First-principles data

Crystal	Theory	Remark	Result
Re adatom on free-standing 1H-MoS2 monolayer with a MoS_3 vacancy cut from the upper face, one Mo removed with three of its S neighbours	rev-vdW-DF2 on r²SCAN+rVV10 geometries	the same calculation in r2SCAN+rVV10 missed its lab check	relative energy of the deepest site (zero: adatom on pristine sheet) -6.61 eV
one Re atom on a freestanding ML h-BN membrane with a tetra-vacancy (B site and its three nearest-neighbour sites empty)	RPBE on r²SCAN+rVV10 geometries	the same calculation in r2SCAN+rVV10 missed its lab check; the path didn't fully converge	energy change from an adatom on the pristine sheet to the transition state for crossing the sheet -2.62 eV
single-atom Re on a suspended graphene sheet with a 4N-substituted divacancy rim	HSE06+rVV10 on r²SCAN+rVV10 geometries	the same calculation in r2SCAN+rVV10 missed its lab check	relative energy of the deepest site (zero: adatom on pristine sheet) -6.97 eV; energy change from an adatom on the pristine sheet to the transition state for crossing the sheet -6.98 eV